formula & symmetry & system & functional & nearest-neighbor distance of Na at the dislocation core, charge state +1 [Å] & Löwdin Q(Na), core site, charge state +1 [e] & distance r from the core center, most stable site, charge state +1 [Å] & percentage excess in Voronoi volume, in the pristine core, at its preferred site in charge state +1 [%] \\
\hline
cadmium telluride (CdTe) & F-43m & interstitial Na at the perfect screw dislocation, Burgers vector 1/2⟨110⟩, line along ⟨110⟩, core structure: shuffle set, in the middle of a six-membered ring, one defect per 18.5 Å of line & r²SCAN & 2.98 & 0.59 & 3.0 & -1.4 \\